DFT results

| crystal | system | functional | remark | result |
|---|---|---|---|---|
| polar orthorhombic (Pca21) Hf0.5Zr0.5O2 with Y on 6.25% of the cation sites and compensating vacancies on 1.56% of the O sites | (111) film at 0% biaxial strain, one quasi-random Hf15Zr15Y2O63 cell, uniform polarization reversal with oxygen crossing the cation planes, through Pbcm | r2SCAN+rVV10 | not checked against measurements | ferroelectric switching barrier 148.6 meV per formula unit; reaction energy of polarization switching, E_final − E_initial, without dopant rearrangement 3.6 meV per formula unit; half of the polarisation reversal 2P_s along the c-axis 66.5 μC/cm2; spontaneous polarization Ps perpendicular to the film plane 38.7 μC/cm2 |
| H-terminated Si(001)-(2×1) except at the reaction site | reaction Cl* + H* → HCl(g) (recombinative desorption) at neighbouring atoms of two dimers in one row (Si-Cl and Sn-H), cell cross-section 2.36 nm² parallel to the surface | r2SCAN+rVV10 | the saddle may be that of another motion | zero-point correction to the activation barrier -0.02 eV |